Calculations on trigonal Mg₂ZnO₃ (P3m1, no. 156) (P3m1 chemical order, 17% hetero-pairs) with rigid-ion Morse (force field) yield a total energy minus that of the P3m1 configuration in which 33% of pairs are unlike of 0.165 meV/atom.

With PBE, we obtain for trigonal InGaAlP₃ (P3m1, no. 156) (P3m1 chemical order, 0% hetero-pairs) a total energy minus that of the P3m1 configuration in which 33% of pairs are unlike of -0.703 meV/atom.

Calculations on trigonal MgZnO₂ (P3m1, no. 156) (P3m1 chemical order, 50% hetero-pairs) with optB88-vdW yield a total energy minus that of the P3m1 configuration in which 33% of pairs are unlike of -2.207 meV/atom.

Calculations on Cd3SeTe2 (P3m1) (P3m1 order with 17% unlike pairs) with PW91 (remark: doubtful: it includes the strain energy of another functional's geometry) yield a total energy minus that of the P3m1 configuration in which 33% of pairs are unlike of -0.994 meV/atom.

Calculations on trigonal Cd₂SSe (P3m1, no. 156) (P3m1 chemical order, 50% hetero-pairs) with MACE-MPA-0 (machine-learned potential) yield a total energy minus that of the P3m1 configuration in which 33% of pairs are unlike of -0.497 meV/atom.

Calculations on trigonal GaAlN₂ (P3m1, no. 156) (P3m1 chemical order, 50% hetero-pairs) with PBE yield a total energy minus that of the P3m1 configuration in which 33% of pairs are unlike of 0.757 meV/atom.

With PBE+D3(BJ), we obtain for Ga2PAs (P3m1) (P3m1 order with 17% unlike pairs) (remark: doubtful: it includes the strain energy of another functional's geometry) a total energy minus that of the P3m1 configuration in which 33% of pairs are unlike of -0.105 meV/atom.

Calculations on hexagonal MgZn₂O₃ (P6₃mc, no. 186) with PBEsol (remark: doubtful: it includes the strain energy of another functional's geometry) yield a total energy minus that of the P3m1 configuration in which 33% of pairs are unlike of 0.286 meV/atom.

Calculations on trigonal CdHgS₂ (P3m1, no. 156) (P3m1 chemical order, 17% hetero-pairs) with Stillinger-Weber (force field) yield a total energy minus that of the P3m1 configuration in which 33% of pairs are unlike of 0.002 meV/atom.

Calculations on hexagonal GaAl₂N₃ (P6₃mc, no. 186) with PET-MAD-S 1.6 (machine-learned potential) yield a total energy minus that of the P3m1 configuration in which 33% of pairs are unlike of 0.113 meV/atom.

Calculations on MgHgZnTe3 (Cm) with AM05 (remark: doubtful: it includes the strain energy of another functional's geometry) yield a total energy minus that of the P3m1 configuration in which 33% of pairs are unlike of 0.828 meV/atom.

Calculations on trigonal GaAlAs₂ (P3m1, no. 156) (P3m1 chemical order, 50% hetero-pairs) with MACE-MPA-0 (machine-learned potential) yield a total energy minus that of the P3m1 configuration in which 33% of pairs are unlike of 0.167 meV/atom.

With PBE, we obtain for trigonal TaNbC (P3m1, no. 156) (P3m1 chemical order, 50% hetero-pairs) (remark: doubtful: it includes the strain energy of another functional's geometry) a total energy minus that of the P3m1 configuration in which 33% of pairs are unlike of -2.080 meV/atom.

Calculations on trigonal In₃P₂As (P3m1, no. 156) (P3m1 chemical order, 17% hetero-pairs) with MACE-MPA-0+D3(BJ) (machine-learned potential) yield a total energy minus that of the P3m1 configuration in which 33% of pairs are unlike of 1.483 meV/atom.

With r2SCAN, we obtain for hexagonal Ga₃PAs₂ (P6₃mc, no. 186) (remark: doubtful: it includes the strain energy of another functional's geometry) a total energy minus that of the P3m1 configuration in which 33% of pairs are unlike of -0.020 meV/atom.

With PBEsol, we obtain for hexagonal Cd₃Se₂Te (P6₃mc, no. 186) a total energy minus that of the P3m1 configuration in which 33% of pairs are unlike of 0.000 meV/atom.

With HSEsol, we obtain for trigonal YLuO₃ (P3m1, no. 156) (P3m1 chemical order, 17% hetero-pairs) (remark: doubtful: it includes the strain energy of another functional's geometry) a total energy minus that of the P3m1 configuration in which 33% of pairs are unlike of 0.244 meV/atom.

With LDA, we obtain for trigonal NaBiTeSe (P3m1, no. 156) (P3m1 chemical order, 67% hetero-pairs) (remark: doubtful: it includes the strain energy of another functional's geometry) a total energy minus that of the P3m1 configuration in which 33% of pairs are unlike of -11.77 meV/atom.

With LDA, we obtain for hexagonal Ga₂AlN₃ (P6₃mc, no. 186) a total energy minus that of the P3m1 configuration in which 33% of pairs are unlike of 0.037 meV/atom.

With PBEsol, we obtain for Zn3S2Se (P3m1) (P3m1 order with 17% unlike pairs) a total energy minus that of the P3m1 configuration in which 33% of pairs are unlike of -0.149 meV/atom.

Calculations on SnSiGe2 (P3m1) (P3m1 order with 17% unlike pairs) with PBEsol (remark: doubtful: it includes the strain energy of another functional's geometry) yield a total energy minus that of the P3m1 configuration in which 33% of pairs are unlike of -0.304 meV/atom.

With PBEsol, we obtain for In2GaAs3 (P63mc) (remark: doubtful: it includes the strain energy of another functional's geometry) a total energy minus that of the P3m1 configuration in which 33% of pairs are unlike of -0.036 meV/atom.

With PBEsol, we obtain for trigonal CdZn₂Se₃ (P3m1, no. 156) (P3m1 chemical order, 17% hetero-pairs) (remark: doubtful: it includes the strain energy of another functional's geometry) a total energy minus that of the P3m1 configuration in which 33% of pairs are unlike of -0.558 meV/atom.